Simulation summary

formula; case; method; remark; ¹⁷O quadrupolar coupling constant C_Q [MHz]
low-density a-InGaZnO₄ (ρ = 5.24 g/cm³); O atom (bonded to 2 In and 1 Ga at 1.86 to 2.16 Å), pristine structure from quench run 7; HSE06 on r2SCAN geometries; "such values missed their lab check; a learned potential made the glass"; 5.93